Simulation summary

2H-aluminium nitride, Au-on-Al substitution, charge -1, spin 1/2, about C3v symmetry, nucleus: Al with 4 N at 1.86 to 1.91 Å, 3.11 Å from the atom with the most spin, mean of 3 alike by DD-PBE0 on HSE06 geometries => ²⁷Al CQ 4.07 MHz, Voronoi atomic spin population ρ 0.001 electrons